Task: estimate the SCAN+rVV10 result for CoIr2Ni3GeSi5 (Pmm2) (remark: doubtful: it includes the strain energy of another functional's geometry).
Answer: mixing energy relative to Co₃Ni₃GeSi₅ and Ir₃Ni₃GeSi₅ in the Pmm2 structure 2.173 meV/atom